Calculated properties

low-temperature Ru₂Ge₃ by DFT (r2SCAN) → lattice contribution to the thermal conductivity at 300 K, maximized over direction (Boltzmann equation, r2SCAN functional) 3.20 W m-1 K-1
Li4Nb3TeO12 (P1) by DFT (r2SCAN) → volume per atom 10.6 Å^3/atom
Sc₆WO₁₂ (R-3) by hybrid DFT (HSE06) → theoretical bandgap 4.68 eV
ZnInAlO₄ (Cmcm) by r2SCANh → theoretical bandgap 3.17 eV
Ca₂SiSe₄ (Pnma) by DFT (r2SCAN) → lattice contribution to the thermal conductivity at 300 K, maximized over direction (Boltzmann equation, r2SCAN functional) 3.10 W m-1 K-1, increase in κL from natural abundance to isotopically pure at 300 K in r2SCAN 2.44 %
CaSnF₄ (P4/mmm) by hybrid DFT (HSE06) → theoretical bandgap 4.53 eV
LaFe₂Al₈ (Pbam) by DFT (r2SCAN) → total magnetic moment per atom 0.00 μB/atom
MgAl₂O₄ spinel by r2SCAN's harmonic phonons → fixed-lattice zero-point renormalisation (ZPR) of the bandgap using r2SCAN phonons -702 meV, phonon-induced bandgap shift ΔEg at T = 300 K (r2SCAN phonons, no thermal expansion) -772 meV
Sc8As6Se (Fm-3m) by r2SCAN, with independent particles → extinction coefficient κ of the film at a wavelength of 193 nm 1.75, film n at 193 nm 1.53
TiCuIn (Cmcm) by DFT (r2SCAN) → solar absorption efficiency of a flat surface 47 %, luminous transmittance in daylight (10 nm film) 25 %, −Re(ε)/Im(ε) at a wavelength of 633 nm 0.00, reflectivity at 633 nm 51 %, avg. imaginary dielectric constant from band-to-band transitions (800–2500 nm) 32.4, average C_abs/V of a small sphere in water (λ = 700–1350 nm) 5.3 μm² per μm³
YNi₄Cu₈ (I4/mmm) by DFT (r2SCAN) → volume per atom 12.4 Å^3/atom
In₃AsS₃ (Cm) by r2SCAN+rVV10 → κph,a (300 K, r2SCAN BTE) 2.28 W m-1 K-1, κph(300 K) parallel to b from the Peierls–Boltzmann equation at the r²SCAN level 3.72 W m-1 K-1, c-axis lattice thermal conductivity at 300 K from the Boltzmann transport equation with r2SCAN 1.63 W m-1 K-1, thermal-conductivity-weighted median phonon mean free path at 300 K from r2SCAN BTE calculations 28.7 nm, average LTC at 300 K excluding isotope scattering, from r2SCAN Boltzmann transport calculations 2.48 W m-1 K-1, fractional four-phonon contribution to the inverse lifetime of heat-carrying phonons at 300 K from Boltzmann transport theory at the r2SCAN level 35.0 %
BaAl₂Ge₂ (Pnma) by r2SCAN+rVV10 → bulk modulus 60 GPa
Tb(SH)S (P21/m) by DFT (r2SCAN) (remark: 4f moments left out) → total magnetic moment per atom 0.00 μB/atom
CdBeS2 (I-42d) by HSEsol → formation enthalpy -0.96 eV atom⁻¹
CuTaO₃ (C2/m) by hybrid DFT (HSE06) → total magnetic moment per atom 0.00 μB/atom